Simulation summary

We ran DFT-r2SCAN on Sc4RhPd2Ag (space group R-3m) and found that its silver electric field gradient (Vzz) is -0.76 ×10²¹ V/m² and its asymmetry parameter of the electric field gradient at Ag is 0.00. When PdCu5Al6 (space group Cmmm) is calculated with DFT-r2SCAN, the abs. cross section per particle volume (small sphere in water, 400–700 nm) is 9.7 μm²/μm³ and the abs. cross section per particle volume (small sphere in water, 700–1350 nm) is 3.4 μm²/μm³. We ran DFT-r2SCAN on holmium tantalate (space group C2/c) and found that its first-neighbor distance r(Ta–O) is 1.86 Å and its first-neighbor distance r(Ho–O) is 2.28 Å. When TbMo2SbO9 (space group C2/c) is calculated with DFT-r2SCAN, the Bader volume averaged over Tb sites is 13.5 Å3, the Bader volume averaged over Mo sites is 11.0 Å3, the Bader volume averaged over Sb sites is 22.5 Å3 and the Bader volume averaged over O sites is 16.1 Å3. We ran r2SCAN+rVV10 on Tl2Dy2NpS6 (space group C2/m) and found that its first-neighbor distance r(Np–S) is 2.70 Å, its first-neighbor distance r(Dy–S) is 2.73 Å and its first-neighbor distance r(Tl–S) is 3.21 Å. When CaIrGa (space group Imma) is calculated with DFT-r2SCAN, the Bader volume averaged over Ca sites is 12.7 Å3, the Bader volume averaged over Ir sites is 24.8 Å3 and the Bader volume averaged over Ga sites is 16.8 Å3. We ran DFT-r2SCAN on PdPt3 (space group I4/mmm) and found that its mean ε2 over 800–2500 nm (interband only, no Drude term) is 60. We ran r2SCAN+U on K2Co(SeO3)2 (space group C2/m) and found that its potassium electric field gradient (Vzz) is -1.28 ×10²¹ V/m², its asymmetry parameter of the electric field gradient at K is 0.10, its absolute value of the nuclear quadrupole coupling constant of potassium is 1.87 MHz, its position of the highest-frequency peak in the potassium NQR spectrum is 0.936 MHz, its cobalt electric field gradient (Vzz) is 8.82 ×10²¹ V/m² and its asymmetry parameter of the electric field gradient at Co is 0.68.